DFT results

When tetragonal Sr3Hg2 (P4/mbm) (r2SCAN structure) is calculated with DFT (PBEsol) (remark: a lower, magnetic state may exist), the product of bulk resistivity and electron mean free path for current along a, with constant mean free path is 29.1 ×10⁻¹⁶ Ω m², the c-axis ρ₀λ figure of merit in the constant-mean-free-path approximation is 19.9 ×10⁻¹⁶ Ω m² and the resistivity scaling figure of merit ρλ (constant-λ approximation, from orientation-averaged σ) is 25.2 ×10⁻¹⁶ Ω m².